Calculated properties

With r2SCAN-D4//ωB97X-D3(BJ), we obtain for the gas-phase dissociation MeCHO → CH2CHO + H (parent molecule: acetaldehyde) (remark: not checked against measurements) a bond strength (BDE, 0 K) of 3.81 eV.
With CCSD(T)//ωB97X-D3(BJ), we obtain for the gas-phase dissociation ZrOBr → ZrO + Br (remark: not checked against measurements; some of this molecule's thresholds have a large triples correction; a ground state's spin is unsure) a bond strength (BDE, 0 K) of 4.07 eV.
With ωB97M-V//ωB97X-D3(BJ), we obtain for the gas-phase dissociation Zn(OSiMe3) → Zn + OSiMe3 (remark: not checked against measurements) a bond strength (BDE, 0 K) of 1.94 eV.
With ωB97M-V//ωB97X-D3(BJ), we obtain for the gas-phase dissociation WEtF5 → WEtF4 + F (remark: not checked against measurements) a bond strength (BDE, 0 K) of 4.16 eV.
Calculations on the dissociation of ReH4 into ReH3 and H in the gas phase with CCSD(T)//ωB97X-D3(BJ) (remark: not checked against measurements; a ground state's spin is unsure) yield a bond strength (BDE, 0 K) of 2.73 eV.
With PBE0-D3(BJ)//ωB97X-D3(BJ), we obtain for the gas-phase dissociation GeMe3(OMe) → GeMe3 + OCH3 (remark: not checked against measurements) a bond strength (BDE, 0 K) of 3.79 eV.
With PBE0-D3(BJ)//ωB97X-D3(BJ), we obtain for the gas-phase dissociation MoCl3(NEt2) → MoCl3 + NEt2 (remark: not checked against measurements) a bond strength (BDE, 0 K) of 2.85 eV.
Calculations on the gas-phase dissociation SbMe2(NCO) → SbMe2 + NCO with CCSD(T)//ωB97X-D3(BJ) (remark: not checked against measurements) yield a bond strength (BDE, 0 K) of 3.56 eV.
Calculations on the gas-phase dissociation GeMe(OH)3 → Ge(OH)3 + CH3 with ωB97M-V//ωB97X-D3(BJ) (remark: not checked against measurements) yield a bond strength (BDE, 0 K) of 3.47 eV.
Calculations on the gas-phase dissociation TiCl(NMe2) → Ti(NMe2) + Cl with B2GP-PLYP-D3(BJ)//ωB97X-D3(BJ) (remark: not checked against measurements; a ground state's spin is unsure) yield a bond strength (BDE, 0 K) of 5.17 eV.
Calculations on the gas-phase dissociation Al(NEt2)3 → Al(NEt2)2 + NEt2 with B2GP-PLYP-D3(BJ)//ωB97X-D3(BJ) (remark: not checked against measurements) yield a bond strength (BDE, 0 K) of 3.97 eV.
Calculations on the gas-phase dissociation BMe2(NMe2) → BMe(NMe2) + CH3 with ωB97M-V//ωB97X-D3(BJ) (remark: not checked against measurements) yield a bond strength (BDE, 0 K) of 4.41 eV.
Calculations on vapor-phase CoH(CO)2 splitting into neutral CoH(CO) and CO fragments with r2SCAN-D4//ωB97X-D3(BJ) (remark: not checked against measurements) yield a bond strength (BDE, 0 K) of 1.27 eV.
With CCSD(T)//ωB97X-D3(BJ), we obtain for the dissociation of SiH(NSi2H6) into Si(NSi2H6) and H in the gas phase (remark: not checked against measurements) a bond strength (BDE, 0 K) of 3.20 eV.
Calculations on the gas-phase dissociation HfCl4(NHMe2) → HfCl3(NHMe2) + Cl with r2SCAN-D4//ωB97X-D3(BJ) (remark: not checked against measurements) yield a bond strength (BDE, 0 K) of 5.11 eV.
Calculations on the gas-phase dissociation AuMe(CNMe) → AuMe + CNMe (CNMe: methyl isocyanide) with PBE0-D3(BJ)//ωB97X-D3(BJ) (remark: not checked against measurements) yield a bond strength (BDE, 0 K) of 1.93 eV.